DFT results

clean amorphous HfO2 after addition of HCl at 10.0 nm⁻², recoil ejection of HCl from the surface, HCl given 0.4014 eV along the outward surface normal as one unit, without covalent bonds to the substrate, Cl 1.31 Å beneath the top atom, 1.19 nm² cell, T = 0 K, one MD run by r2SCAN molecular dynamics (remark: may be off, as the trajectory didn't conserve energy well; a learned potential made the glass) => E_k of HCl normal to the surface (t = 35.8 fs) 0.34 eV, E_k of HCl normal to the surface (t = 74.8 fs) 0.27 eV, E_k of HCl normal to the surface (t = 119.8 fs) 0.21 eV, E_k of HCl normal to the surface (t = 169.3 fs) 0.17 eV, E_k of HCl normal to the surface (t = 224.8 fs) 0.14 eV, E_k of HCl normal to the surface (t = 286.3 fs) 0.11 eV